First-principles data

According to PBEsol + SOC, Ti7TaN8 (Fm-3m) has a plasma energy of 7.7 eV, a root mean square Fermi speed of 0.73 ×10⁶ m/s, a states of both spins at Fermi level of 0.41 per eV per atom, an electron phonon coupling lambda of 0.81, a transport electron phonon coupling of 1.07 and a phonon energy below which half of the transport coupling lies of 26 meV.
At the DFT (r2SCAN) level, orthorhombic BaPt2Al5 (No. 71) shows a plasma energy (a) of 5.8 eV, a plasma energy (b) of 4.0 eV and a plasma energy (c) of 4.3 eV.
At the DFT (r2SCAN) level, tetragonal Sc2MgRh3 (No. 123) shows a plasma energy (a) of 4.6 eV and a plasma energy (c) of 5.5 eV.
At the PBEsol + SOC level, hexagonal ThCoGa (No. 189) shows a plasma energy of 3.0 eV, a root mean square Fermi speed of 0.31 ×10⁶ m/s, a states of both spins at Fermi level of 0.66 per eV per atom, an electron phonon coupling lambda of 0.38, a transport electron phonon coupling of 0.38 and a phonon energy below which half of the transport coupling lies of 14 meV.
At the DFT (r2SCAN) level, Ta2V3Si (P63/mmc) shows a plasma energy of 3.4 eV, a root mean square Fermi speed of 0.28 ×10⁶ m/s, a states of both spins at Fermi level of 0.86 per eV per atom, an electron phonon coupling lambda of 0.85, a transport electron phonon coupling of 0.81 and a phonon energy below which half of the transport coupling lies of 22 meV.
According to DFT (r2SCAN), Ti2CN (P4/mmm) has a plasma energy (a) of 5.8 eV and a plasma energy (c) of 6.2 eV.
At the DFT (PBEsol) level, cubic tetracobalt nitride (No. 221) shows a plasma energy (carriers by spin, majority) of 2.8 eV, a states at Fermi level (carriers by spin, majority) of 0.13 per eV per atom, an electron phonon coupling lambda (carriers by spin, majority) of 0.59, a transport electron phonon coupling (carriers by spin, majority) of 0.55, a plasma energy (carriers by spin, minority) of 3.2 eV and a states at Fermi level (carriers by spin, minority) of 1.47 per eV per atom.
At the DFT (r2SCAN) level, tetragonal LaRu2Si2 (No. 139) shows a plasma energy of 4.2 eV, a root mean square Fermi speed of 0.58 ×10⁶ m/s, a coupling weighted logarithmic mean phonon energy of 19 meV, a coupling weighted root mean square phonon energy of 26 meV, a lambda times mean square phonon energy of 170 meV² and a phonon energy below which half of lambda lies of 16 meV.
According to DFT (r2SCAN), cubic Zr3In (No. 221) has a plasma energy of 3.8 eV, a root mean square Fermi speed of 0.43 ×10⁶ m/s, a states of both spins at Fermi level of 0.66 per eV per atom, an electron phonon coupling lambda of 0.43, a transport electron phonon coupling of 0.43 and a phonon energy below which half of the transport coupling lies of 16 meV.
At the DFT (PBEsol) level, orthorhombic Sc5Ge4 (No. 62) shows a plasma energy of 1.7 eV, a root mean square Fermi speed of 0.20 ×10⁶ m/s, a states of both spins at Fermi level of 0.54 per eV per atom, an electron phonon coupling lambda of 0.41, a transport electron phonon coupling of 0.40 and a phonon energy below which half of the transport coupling lies of 16 meV.
At the DFT (r2SCAN) level, LaPd5 (P6/mmm) shows a plasma energy of 4.0 eV, a root mean square Fermi speed of 0.31 ×10⁶ m/s, a states of both spins at Fermi level of 1.17 per eV per atom, an electron phonon coupling lambda of 0.70, a transport electron phonon coupling of 0.79 and a phonon energy below which half of the transport coupling lies of 7.4 meV.
According to DFT (r2SCAN), orthorhombic Zr3GaC (No. 63) has a plasma energy (a) of 5.4 eV, a plasma energy (b) of 2.5 eV and a plasma energy (c) of 2.7 eV.
At the DFT (r2SCAN) level, D019 lanthanum trialuminide shows a plasma energy of 3.5 eV, a root mean square Fermi speed of 0.55 ×10⁶ m/s, a coupling weighted logarithmic mean phonon energy of 22 meV, a coupling weighted root mean square phonon energy of 26 meV, a lambda times mean square phonon energy of 190 meV² and a phonon energy below which half of lambda lies of 24 meV.
According to DFT (r2SCAN), orthorhombic TiNiP (No. 62) has a plasma energy of 2.2 eV, a root mean square Fermi speed of 0.19 ×10⁶ m/s, a states of both spins at Fermi level of 0.62 per eV per atom, an electron phonon coupling lambda of 0.39, a transport electron phonon coupling of 0.40 and a phonon energy below which half of the transport coupling lies of 22 meV.
According to DFT (r2SCAN), alpha-tungsten monoboride has a plasma energy of 5.9 eV, a root mean square Fermi speed of 0.70 ×10⁶ m/s, a states of both spins at Fermi level of 0.28 per eV per atom, an electron phonon coupling lambda of 0.47, a transport electron phonon coupling of 0.51 and a phonon energy below which half of the transport coupling lies of 20 meV.
At the DFT (r2SCAN) level, Ti2MnRh2CuGa2 (P-4m2) shows a plasma energy (a) of 3.3 eV and a plasma energy (c) of 2.9 eV.